Computed values

Crystal  Space group  Case  Theory  Remark  Result
Ti2CO6  C222  -  r2SCAN meta-GGA  doubtful: the cell and its end members may not have kept one structure  alloy formation enthalpy from the P6222 parent compounds TiO2 and CO2 -110.0 meV per atom
cubic diamond (carbon)  -  (111) slab, 12.3 Å thick hydrogen-passivated film  PET-OMAD-S (machine-learned potential)  -  surface energy referenced to the bulk and molecular H2 -0.911 J/m^2
1T-titanium(IV) selenide  P-3m1  2D sheet, 4 ML  DFT (PBE)  -  E_vac − EF 5.35 eV
Sc2In  P6_3/mmc  neutral scandium vacancy (11-fold site), Sc-rich limit, 36-atom supercell  PET-OMAD-S (machine-learned potential)  -  formation enthalpy 1.33 eV